Calculated properties

crystal  space group  case  theory  remark  result
otherwise clean GaAs(110)  -  reaction AsH3(g) + Cl* → AsH2* + HCl(g) (exchange with a surface group; the molecule's H atom bonds to the surface group's Cl atom, and the rest of the molecule stays on the surface) at a surface Ga atom, a neighbouring As bears H, 1.35 nm² cell  r2SCAN+rVV10  -  zero-point correction to E_a from the adsorbed state -0.06 eV; ΔZPE of the transition state relative to the separated reactants 0.00 eV; zero-point energy correction to the adsorption energy before reaction 0.06 eV; ZPE correction to the reaction energy, separated reactants → separated products -0.02 eV
HfZrO₄ (hafnium zirconate)  Pc  Mg-for-Hf substitution adjacent to a H interstitial defect, overall spin moment 1 μB when the defect charge is +2, 0 μB when it is +1, metastable arrangement when it is +1  r2SCAN + one-dimensional multiphonon theory with HSE06 coupling  one charge would lose its carrier to a band; the host also self-traps holes; from an extrapolated curve; such values missed their lab check badly, and real capture can be far faster  hole capture cross section by direct multiphonon emission at 300 K for the defect in charge state +1 7.6e-22 cm²
a-In–Ga–Zn–O with cation ratio In:Ga:Zn = 1:3:6  -  Zn atom (bonded to 4 O; 3.46 Å from the defect) at an O vacancy with one H 3.6 Å away (charge -1; as H on metal; the missing O was bonded to 4 Zn; the metals nearest to the vacant site are Zn at 1.6 Å, In at 1.6 Å, Zn at 1.9 Å, Zn at 3.3 Å and Zn at 3.5 Å)  DFT-r2SCAN  such values missed their lab check; a learned potential made the glass; metals trap two of the electrons, and in HSE06 such forms are almost never as stable as charge +1  C_Q (e²qQ/h) of ⁶⁷Zn 19.9 MHz; EFG tensor asymmetry 0.40
Al2O3 on cation-terminated In0.5Ga0.5As(001)  -  added Si atom (bonded to 1 O at 1.70 Å and 1 As at 2.50 Å with an angle of 103°; 0.2 Å into the In0.5Ga0.5As from the interface) at a Ga dangling bond (backed by two As and one O) with Si in place of the Ga (charge 0; 0.2 Å into the In0.5Ga0.5As from the interface) in a stack  DFT-HSE06  one small model of the interface; the alloy is an ordered stand-in  ground-state intrinsic atomic orbital (IAO) charge on the silicon atom 0.54 e
gaseous CoCp(CO)(thf)  -  name: carbonyl(cyclopentadienyl)(tetrahydrofuran)cobalt  G0W0@ωB97X-D3(BJ)//ωB97X-D3(BJ)  not checked against measurements; a ground state's spin is unsure  IE of occupied level 7, numbered from the top with degenerate levels merged 8.2 eV; IE of occupied level 8, numbered from the top with degenerate levels merged 8.2 eV; IE of occupied level 9, numbered from the top with degenerate levels merged 8.7 eV; IE of occupied level 10, numbered from the top with degenerate levels merged 9.7 eV; IE of occupied level 11, numbered from the top with degenerate levels merged 10.0 eV; IE of occupied level 12, numbered from the top with degenerate levels merged 10.4 eV
HCl/Si(100) at a coverage of 1.7 HCl per nm² (starting from the clean p(2×2) buckled-dimer surface)  -  recoil ejection of SiCl from the surface, single 9.443 eV recoil event, entire SiCl fragment knocked perpendicularly away from the surface, initially held by 3 Si–Si bonds with its Si atom 1.94 Å lower than the highest atom, lateral cell area 1.18 nm², 0 K  r2SCAN molecular dynamics  -  atomic-sphere magnetic moment of the SiCl group at t = 124 fs 0.19 μ_B; atomic-sphere magnetic moment of the SiCl group at t = 168 fs 0.28 μ_B
Zn on W's site in amorphous W39Si23N38  -  mean over sites  DFT-r2SCAN  not checked against measurements; a learned potential made the glass  site-substitution energy against elemental bulk Zn and W 0.42 eV
MoOCl₄ precursor or reactant on an unpassivated monoclinic HfO₂(1̄11) surface  -  adsorbed as the whole molecule, 0.76 per square nanometre  RPA@PBEsol//r2SCAN+rVV10  not checked against measurements  energy of adsorption, negative when adsorption is favorable -2.96 eV
4H-carborundum  -  Ti-for-Si substitution adjacent to an O interstitial defect, lowest-energy configuration for each charge state  DFT-r2SCAN  not checked against measurements  relaxation volume in charge state 0 15.1 Å³; dE_f/dε for biaxial strain in the (001) plane, tension positive, q = 0 -249 meV/%; strain sensitivity of the defect formation energy under [100] uniaxial tensile stress, signed minimum over orientations (q = 0) -118 meV/%; dE_f/dε for uniaxial stress ∥ [100] (ε > 0 in tension, q = 0, max. over orientations) -63 meV/%
cubic yttrium(III) oxide  -  Caᵢ migration, path: the lowest for long-range travel, charge +2  DFT-HSE06  not checked against measurements  migration energy 1.62 eV; activation volume for migration (positive when the barrier increases with pressure) 5.6 Å³; dE_m/dε for in-plane biaxial strain, (001) plane (ε > 0 in tension, min. over orientations) -186 meV/%; biaxial strain sensitivity of the activation energy for migration, (001) plane, tension positive, signed maximum over orientations 33 meV/%; minimum strain derivative of the migration barrier over orientations, uniaxial stress along [110] (tensile strain positive) -159 meV/%; largest (most positive) strain coefficient of the migration energy among orientations, under uniaxial tension along [110] 52 meV/%
β-Si₃N₄(0001) with surface group densities of 6.0 nm⁻² for NH₂ and 6.0 nm⁻² for NH  -  etch step (*N)2(*NH)Hf(NH2) + HF(g) + H2O(g) → (*N)2(*NH)HfF + H2O(g) + NH3(g) (HF replacing NH2, with H2O as the proton's relay; Hf in place of the reacting Si atom; the site also has a dative bond to *NH), in-plane cell area of 1.50 nm²  HSE06-D3(BJ)//r2SCAN+rVV10 with a ωB97M-V cluster correction  r2SCAN+rVV10 missed its lab check on barriers; a barrierless path may exist; a higher saddle may lie on the way; the saddle covers only a later part of the step; the saddle may be that of another motion  energy barrier measured from the path's initial state 0.38 eV; ΔE_TS vs. isolated reactants -2.03 eV; ΔE_overall (maximum of later-state minus earlier-state energy, incl. desorption) 1.08 eV
wurtzite GaN  P63mc  Li on Ga's site next to interstitial H, charge -1, atom: Li with 1 H at 1.81 Å, 3 N at 1.92 Å and 3 Ga at 2.66 Å, part of the defect  DFT-r2SCAN  -  Li Bader charge q (ground state) 0.82 e